{"formula": "Y2Pt9Sb", "sg": "P4/mmm", "case": "Lu substituting for Y, 1 in 4", "xc": "DFT (PBEsol)", "substitution energy [eV]": -0.21}